MnSb2F8 (space group C2/m, monoclinic) was studied in r2SCAN+U+rVV10, where its nearest neighbours (Sb–F) equals 1.98 Å and its nearest neighbours (Mn–F) equals 2.10 Å.